Computed values

With optB88-vdW//rev-vdW-DF2, we obtain for CH2OH on the Ru(0001) surface at a hexafluoroacetylacetonate precoverage of 1.3 nm⁻² (1.59 nm² cell, hfac: hexafluoroacetylacetonate) (remark: the same calculation in rev-vdW-DF2 missed its lab check on clean surfaces) a ΔEf (vs. CH4(g), H2O(g), H2(g)) of 0.45 eV.
Calculations on H* on Rh(111) in the presence of 1.9 adsorbed MeCp per nm² (1.57 nm² cell) with rev-vdW-DF2 (remark: this method missed its lab check on clean surfaces) yield a formation energy relative to H2(g) of -0.49 eV.
With HSE06, we obtain for F interstitial in amorphous In2O3 (at a site where it rests at charge -1 as a fluoride ion, with F bonded to In at 2.30 Å, In at 2.33 Å, In at 2.35 Å, Fermi level at the conduction band minimum, against ½F2) (remark: a learned potential made the glass; not checked against measurements; one site in one model) a formation energy in charge state -1 of -2.58 eV.
With r2SCAN+rVV10//rev-vdW-DF2, we obtain for OOH on Mo(110) with 4.5 preadsorbed N(CH3)2 per nm² (1.12 nm² cell) (remark: the same calculation in rev-vdW-DF2 missed its lab check on clean surfaces) a ΔE_form (ref. H2O(g) and H2(g)) of 3.67 eV.
With r2SCAN+rVV10//rev-vdW-DF2, we obtain for SiHI2 adsorbed on Ni-terminated δ-Ni2Si(100) (axes b < a < c) precovered with 22.9 Ni per nm² (1.05 nm² cell) (remark: the same calculation in rev-vdW-DF2 missed its lab check on clean surfaces; may include the slab's own magnetism; an adsorbed state may be short-lived) a ΔEf (vs. HI(g), SiH4(g), H2(g)) of -4.40 eV.
With HISS, we obtain for interstitial H near SiO2 on polar GaN faces (1.6 Å into the amorphous SiO2 from interface 1, the Ga face, (0001), of GaN against SiO2, bonded to 1 O at charge +1, bonded to 1 Ga at charge -1, Fermi level at the VBM of GaN, against H2 molecules) (remark: one site in one model; not checked against measurements) a defect formation energy in charge state +1 of -3.01 eV and a defect formation energy in charge state -1 of 2.79 eV.
With HSE06, we obtain for an N vacancy near the interface of amorphous Al2O3 on amorphous Si3N4 (5.2 Å into the amorphous Si3N4 from interface 2, at a site bonded to 3 Si, Fermi level at the VBM of amorphous Si3N4, against N2 molecules) (remark: one site in one model; the defect moves or rebonds away from this site; its rebonding leaves an atom further out short of a bond; not converged with the cell's size; not checked against measurements) a defect formation energy in charge state +3 of -3.01 eV.
Calculations on NH2 on Ir(111) with 2.9 preadsorbed CH2CHCH2 per nm² (1.03 nm² cell) with r2SCAN+rVV10//rev-vdW-DF2 (remark: the same calculation in rev-vdW-DF2 missed its lab check on clean surfaces) yield a ΔE_form (ref. NH3(g) and H2(g)) of -0.35 eV and an adsorption energy relative to that on the clean surface (positive = destabilized) of 0.26 eV.
Calculations on Ga on Si's site near the interface of pseudomorphic Si0.75Ge0.25 on Si(001) (2.0 Å into the Si from interface 1, at a site bonded to 4 Si, Fermi level at the VBM of Si0.75Ge0.25, against α-Ga and Si) with HISS (remark: one site in one model; a hybrid's energy for a metal is a doubtful reference; not checked against measurements) yield a defect formation energy in charge state -1 of 0.99 eV.
With r²SCAN, we obtain for N_O in amorphous In-Ga oxide (In:Ga = 1:5) (at an O site originally bonded to Ga at 1.86 Å, Ga at 1.89 Å, In at 2.08 Å, Fermi level at the conduction band minimum, against ½N2 and ½O2) (remark: a learned potential made the glass; not checked against measurements, and a related check on crystals missed; a single hole may be bound too weakly; one site in one model) a formation energy in charge state 0 of 4.51 eV.
Calculations on an O vacancy near the o-Hf0.5Zr0.5O2(100)/a-Al2O3 interface (1.9 Å into the amorphous Al2O3 from interface 2, at a site bonded to 3 Al, Fermi level at the VBM of orthorhombic Hf0.5Zr0.5O2, against O2 molecules) with HISS (remark: one site in one model; not converged with the cell's size; not checked against measurements) yield a defect formation energy in charge state +1 of 3.25 eV and a defect formation energy in charge state 0 of 6.97 eV.
With r²SCAN, we obtain for O at an interstitial site in amorphous Ga-Zn oxide (Ga:Zn = 2:1 at. ratio) (at a site where it rests at charge 0 as a peroxide ion, with O bonded to Ga at 1.96 Å, Zn at 2.02 Å, and O bonded to Zn at 1.98 Å, Ga at 1.98 Å, Fermi level at the conduction band minimum, against ½O2) (remark: a learned potential made the glass; not checked against measurements, and a related check on crystals missed; a single hole may be bound too weakly; one site in one model; includes a lasting rearrangement of the glass) a formation energy in charge state -1 of -0.37 eV.